Simulation summary

Compound	Symmetry	Method	Remark	Result
CuPdO2	Pmna	r2SCAN+U+rVV10	-	maximum local moment m_max 0.64 Bohr magnetons; saturation magnetization 0.00 T; energetic preference for ferromagnetism over the lowest-lying alternative ordering -33 meV per magnetic atom
CuPt2ScO6	Pm	DFT-r2SCAN	the magnetic order is undecided	maximum local moment m_max 0.59 Bohr magnetons; saturation magnetization 0.00 T; magnitude of the spin polarisation P at the Fermi energy 0.00 %; energetic preference for ferromagnetism over the lowest-lying alternative ordering -1.8 meV per magnetic atom